| Crystal | Case | Functional | Remark | Average transverse effective charge Z*T of Ti [e] | Average transverse effective charge Z*T of Zr [e] | Average transverse effective charge Z*T of O [e] |
|---|---|---|---|---|---|---|
| tetragonal (P42/nmc) ZrO2 with Ti on 12.5% of the cation sites | clamped to the polar phase's (001) plane at 0% biaxial strain, in its own lowest orientation, one quasi-random Zr28Ti4O64 cell | r2SCAN+rVV10 | the tetragonal cell is distorted, and is tetragonal only on average | 5.32 | 5.46 | -2.72 |